DFT results

Al3In8Sr3 [Immm, orthorhombic]
functional: r2SCAN
real part of the dielectric constant at a wavelength of 633 nm: -10
optical dielectric constant (imaginary part, 633 nm): 29